Si substituting for Ni at the coincidence interface of NiAl(110) with Si-terminated 3C-SiC(111), most energetically favourable site, 1 impurity atom per 1.16 nm², cell matching 10:14, misorientation 10.9°, strain on SiC 1.4%/-0.6% | r²SCAN (remark: an idealized interface, with no sites tried inside the SiC) | nearest Si neighbor distance of the Si solute 2.38 Å | nearest Al neighbor distance of the Si solute 2.57 Å | nearest Ni neighbor distance of the Si solute 2.70 Å | nearest C neighbor distance of the Si solute 3.26 Å | net atomic charge of the Si solute (Bader) -1.43 e | Hirshfeld-projected local moment on the Si impurity atom 0.00 Bohr magnetons